First-principles data

When NiNb4 (C2/m) is calculated with r2SCAN meta-GGA, the mean bond length between the Ni site and its 8 nearest neighbours is 2.765 Å.
We ran DFT (PBEsol) on Fe5Ni2 (C2/m) and found that its mean bond length between the Ni site and its 8 nearest neighbours is 2.438 Å.
When Ta2NiMo6 (C2/m) is calculated with r2SCAN meta-GGA, the mean bond length between the Ni site and its 8 nearest neighbours is 2.732 Å.
We ran r2SCAN meta-GGA on TaNi2Mo8 (C2/m) and found that its mean bond length between the Ni site and its 8 nearest neighbours is 2.675 Å.